{"compound": "rhombohedral Sn4As3 (10-14) surface", "space_group": "R-3m, no. 166", "method": "r²SCAN", "surface energy per unit area [J m-2]": 0.40}